{"formula": "BaRh₄SO₇", "sg": "R3̄m, no. 166", "case": "large pair separation", "xc": "r2SCAN", "minimum S–S separation [Å]": 4.736}
{"formula": "ZnTa₂SO₅", "sg": "P1, no. 1", "case": "middle impurity pair", "xc": "HSE06", "minimum S–S separation [Å]": 4.357}
{"formula": "Pt₄Ag₂Se₇S", "sg": "P1, no. 1", "case": "middle impurity pair", "xc": "r2SCAN", "minimum S–S separation [Å]": 3.750}